Calculations on a T-phase (P4mm) PbTiO3 (001) layer between two grounded Pt (001) contacts (17-cation-layer film ending in PbO, fcc Pt coherently strained to the film, sharp interfaces, monodomain, Ba substituted for every outermost cation at the top interface, polarization directed away from the top interface, plane 1 at the interface the polarization points away from) with r²SCAN+rVV10 (remark: not checked against measurements) yield an average Bader charge of the cations in cation plane 7 of 1.43 e, an average Bader charge of the cations in cation plane 8 of 2.29 e, an average Bader charge of the cations in cation plane 9 of 1.43 e, an average Bader charge of the cations in cation plane 10 of 2.29 e, an average Bader charge of the cations in cation plane 11 of 1.43 e and an average Bader charge of the cations in cation plane 12 of 2.29 e.
With PBEsol on r²SCAN geometries, we obtain for one impact of a neutral 15 eV Ar atom on Cl-terminated Si0.5Ge0.5(100)-(2×1) (one Cl per dimer atom) (0° incidence, targeted 0.1 Å from the highest atom, which is Cl, passing 0.10 Å from Cl 2.0 Å over the top and 0.75 Å from Ge level with the top, 0 K slab, when the force on the projectile peaks) (remark: not checked against measurements; one trajectory, not a mean) a potential energy with respect to the substrate at rest and the projectile at infinite separation of 7.86 eV.
With r²SCAN + T-matrix, we obtain for magnesium on the zirconium site (Mg_Zr) in monoclinic ZrO2 (P21/c) (in the q = -2 charge state) (remark: not checked against measurements; the defect's scattering is probably a little low; a charged defect's resonance can depend on the cell's size; the host's anharmonic force constants fit less well than usual) a lowest phonon scattering resonance frequency (sharp or broad) from phase-shift analysis of 5.6 THz.
With r2SCAN meta-GGA, we obtain for the phosphorus-scandium pair (P_C–Sc_Si) in 4H-SiC (4H phase, 0 charge state, C_3v configuration) a ⟨d(P–Si)⟩ over 3 Si neighbors of the defect P of 2.137 angstrom and a total spin magnetic moment of 0 μB.
Calculations on the carbon-sulfur pair (C_N–S_N) in wurtzite AlN (P63mc) (charge +1, spin 1/2, about Cs symmetry, nucleus: S with 4 Al at 2.21 to 2.30 Å, part of the defect, 2.96 Å from the atom with the most spin) with HSE06 hybrid DFT yield a ³³S nuclear quadrupole coupling constant of -4.05 MHz, a nuclear quadrupole coupling asymmetry η of 0.02, a Voronoi spin population of the atom of 0.074 electrons, a s-orbital spin population in the atom's PAW sphere of 0.007 electrons, a p-orbital spin population in the atom's PAW sphere of 0.047 electrons and an integrated d spin density inside the atomic PAW sphere of 0.002 electrons.
Calculations on cobalt on the lanthanum site (Co_La) in A-type La2O3 (charge +3, spin 5/2, about Cs symmetry, nucleus: Co with 4 O at 1.79 to 1.83 Å, part of the defect and with the most spin) with HSE06 hybrid DFT (remark: transition-metal guests' couplings missed their lab check; a lower, rearranged state exists; the orbital term is left out, and may be large) yield a cobalt-59 hyperfine interaction tensor eigenvalue closest to zero of -149 MHz, a ⁵⁹Co HFC principal value Aii of intermediate magnitude of -150 MHz, a largest-magnitude principal value of the ⁵⁹Co hyperfine tensor of -155 MHz and a ⁵⁹Co isotropic HFC constant (core-electron contribution) of -162 MHz.
Calculations on a single Ir adatom on Pt(111) under 3% of biaxial tension with DFT (PBEsol) (remark: not checked against measurements; functionals disagree on its spin) yield a hopping diffusion barrier E_hop along the lowest-barrier direction of 0.668 eV and an Ea (exchange mechanism, adatom with surface atom) of 0.692 eV.
With rev-vdW-DF2, we obtain for the reaction cyclo[CH(SiI2)CHCHCHCH]* → cyclo[CH(SiI)CHCHCHCH]* + I* on Si-terminated ZrSi2(021) (axes c < a < b) (remark: this method missed its lab check; the saddle is mainly another motion than the bond's breaking) an activation energy from the adsorbed reactant of 0.17 eV.
Calculations on BH2 adsorbed on Mo(110) precovered with 2.3 acac per nm² (1.75 nm² cell, acac: acetylacetonate) with RPBE//rev-vdW-DF2 (remark: the same calculation in rev-vdW-DF2 missed its lab check on clean surfaces; the layer rearranges into a higher form than its reference, and a lower one may exist; the layer has a lower arrangement that the search missed; the clean surface's cell may differ in width) yield a weakening of adsorption relative to the clean surface (positive if weaker) of 0.40 eV.
With optB88-vdW//rev-vdW-DF2, we obtain for the reaction Ir(C2H4)2(Cp)* → Ir(C2H4)(Cp)* + C2H4* on Ir(111) precovered with 1.2 (Cp) per nm² (supercell area of 1.61 nm²) (remark: the same calculation in rev-vdW-DF2 missed its lab check on clean surfaces' barriers; no saddle was found on the path; it binds differently on the clean surface; the clean surface's value is doubtful) an E_max(covered) − E_max(clean) along the proposed path, each referenced to the gas of 0.51 eV.
Calculations on Mg-doped wurtzite ZnS with Mg on 25% of cation sites (relaxed lattice parameters and positions (zero stress), one Zn36Mg12S48 SQS, no configurational averaging) with r²SCAN+rVV10 yield a theoretical density of 3.596 g/cm3, an effective polar optical phonon frequency in the plane normal to c of 296 cm-1 and an effective polar phonon frequency (∥ c) of 291 cm-1.
Calculations on a C atom (in C2H7O3Si; bonded to 3 H and O; one of 2 alike) of the adsorbed product of the step O-Si(nPr)(OMe)2* + H2O → O-Si(OH)(OMe)2* + C3H8 (earlier: Si(nPr)(OMe)3 binds at O-H and loses OMe as MeOH) on α-cristobalite SiO2(101) with 4.9 single silanols per nm² (coverage 0.61 per nm²) with PBEsol ΔSCF on r²SCAN+rVV10 geometries (remark: not checked against measurements; the product may have lower forms) yield a core-level C 1s binding-energy shift (relative to C bonded to 3 H and O in gaseous Si(nPr)(OMe)3, a mean over 3 such atoms) of -0.07 eV.
With RPBE//rev-vdW-DF2, we obtain for the reaction chd* → cyclo[CH2CHCHCHCHCH]* + H* on Ru(0001) precovered with 4.9 C2H5 per nm² (1.02 nm² cell, chd: 1,3-cyclohexadiene) (remark: the layer has a lower arrangement that the search missed; the layer rearranges into a higher form than its reference, and a lower one may exist; the search may have missed a lower arrangement of the layer; the reactant is unbound in this method, so this means little) an activation energy from the adsorbed reactant of 0.35 eV.
Calculations on an O atom (bonded to 4 Zn; 3.93 Å from the defect) at interstitial H (charge -1; as a hydroxyl; nearest metals Zn at 2.5 Å, Zn at 2.6 Å, Zn at 2.6 Å, Zn at 2.7 Å and In at 2.7 Å) in amorphous InZnO_x (In/Zn = 1/5) with r2SCAN meta-GGA (remark: not checked against measurements; a learned potential made the glass; it may ionize in a larger cell; metals trap two of the electrons, and in HSE06 such forms are almost never as stable as charge +1; includes a lasting rearrangement of the glass; without the cell's charged background, about 0.2 eV higher per unit of positive charge; with the core hole its sign may differ) yield an O 1s XPS binding energy shift (initial-state approximation) referenced to the mean of all O sites in the defect-free film of 0.19 eV and an O 1s binding energy shift in the initial-state approximation, relative to the same atom without the defect of -0.01 eV.
With r²SCAN molecular dynamics, we obtain for one impact of a neutral 25 eV F atom on unsupported monolayer h-BN (normal impact, line of incidence missing the top B by 0.71 Å and the top N by 0.73 Å, substrate at 0 K, z measured downward from the highest host atom, z < 0 above) (remark: one trajectory, not a mean) a projectile nearest-neighbour distance after 0.6 fs of 3.04 angstrom, a projectile nearest-neighbour distance after 4.5 fs of 2.43 angstrom, a projectile nearest-neighbour distance after 8.4 fs of 1.83 angstrom, a projectile nearest-neighbour distance after 12.4 fs of 1.27 angstrom, a projectile nearest-neighbour distance after 15.1 fs of 1.07 angstrom and a projectile nearest-neighbour distance after 20.8 fs of 1.44 angstrom.
Calculations on cobalt on the gallium site (Co_Ga) in InGaZnO4 (P2/m) (Ga and Zn ordered in rows, charge -1, spin 3/2, about Cs symmetry, nucleus: O with 1 Ga at 1.85 Å, 2 Zn at 1.96 Å and 1 Co at 2.26 Å, 2.26 Å from the atom with the most spin) with r²SCAN on HSE06 geometries yield a nuclear quadrupole coupling constant of ¹⁷O of 3.39 MHz and a Voronoi spin population of the atom of 0.036 electrons.
With r²SCAN+rVV10//rev-vdW-DF2, we obtain for the reaction CH3N(CH)CH2* → CH3NCH2* + CH* on Al-terminated NiAl(100) (remark: not checked against measurements) an energy of reaction with all species adsorbed separately of -0.61 eV.
With PBEsol on r²SCAN geometries, we obtain for amorphous Al2SiO5 with one added Co atom (net charge 0, mean of the cells) (remark: not checked against measurements; a learned potential made the glass) a migration barrier over 10 Å from the lowest-energy site of 2.05 eV.
Calculations on H⁺ release from aqueous [Au(C3H4N2)(H2O)]⁺ to form dissolved [Au(C3H4N2)(OH)] (ligand, in any protonation state: pyrazole) with ωB97M-V/SMD//B3LYP-D4 with 12 explicit outer waters plus a DLPNO-CCSD(T) correction found without them (remark: the same calculation in ωB97M-V/SMD missed its lab check; the method's mean absolute error on like measurements is 1.9 log units) yield an acidity constant pK_a at 25 °C of 5.0.
With ωB97M-V//ωB97X-D3(BJ), we obtain for the gas-phase dissociation CoH(cod)⁺ (rearranged) → CoH + cod⁺ (cod: 1,5-cyclooctadiene) (remark: not checked against measurements; a ground state's spin is unsure; spin-contaminated) a 0 K dissociation energy of 3.68 eV.
With DD-RSH-CAM, we obtain for lanthanum on the germanium site (La_Ge) in rutile GeO2 (P42/mnm) (remark: a charge may not be stable; this method missed its lab check) a max. stable charge state q of 1 e and a lower end of the stable charge-state range of -1 e.
With ωB97X-D3(BJ), we obtain for gaseous MoCl5(NiPr2) (name: pentachloro(diisopropylamido)molybdenum) a Mo Hirshfeld charge of 0.65 e, a least positive Hirshfeld partial charge among the chlorine atoms of -0.20 e, a max. Hirshfeld charge on one Cl atom of -0.14 e and a Hirshfeld fragment charge, NiPr₂ of 0.19 e.
Calculations on Ga on Mg's site next to Li on Mg's site in MgO (Fm-3m) (charge +1, spin 1/2, about Cs symmetry, nucleus: Mg with 6 O at 2.00 to 2.22 Å, 2.22 Å from the atom with the most spin) with HSE06 hybrid DFT (remark: HSE06, which gave the structure, may spread the hole too far) yield a ²⁵Mg nuclear quadrupole coupling constant of 4.91 MHz, a nuclear quadrupole coupling asymmetry η of 0.03, a Voronoi spin population of the atom of 0.003 electrons, a s-orbital spin population in the atom's PAW sphere of -0.003 electrons and an integrated d spin density inside the atomic PAW sphere of 0.002 electrons.
Calculations on a Si dangling bond (backed by two Si and one O) with added H near the interface of Al-doped HfO2/SiO2 on Si(001) (distance from interface 4 0.5 Å, within Si, underside (001) face adjoining SiO2) with r2SCAN meta-GGA (remark: one site in one model; a lower structure may be missing; the same calculation in HSE06 missed its lab check) yield a passivation reaction energy ΔEr (products minus reactants, H2 molecules as the atom reservoir, EF at mid-gap of Si) of -1.33 eV.